First-principles data

| Compound | Space group | Theory | Result |
|---|---|---|---|
| CsI2 | I4/mmm | r²SCAN+rVV10 | density of states effective mass for electrons 1.8 mₑ; effective density of states in the conduction band at 300 K 6.2e+19 per cm³; energy offset of the second conduction band from the first 2.06 eV; hole eff. mass 0.80 mₑ; valence-band density-of-states effective mass 4.1 mₑ; effective valence band density of states (300 K) 2e+20 per cm³ |
| Sc4PtCu2Ag | R-3m | r2SCAN meta-GGA | elastic modulus c11 165 GPa; elastic modulus c12 80.5 GPa; elastic modulus c13 73.3 GPa; elastic modulus c33 170 GPa; elastic modulus c44 35.8 GPa; elastic modulus c14 -7.0 GPa |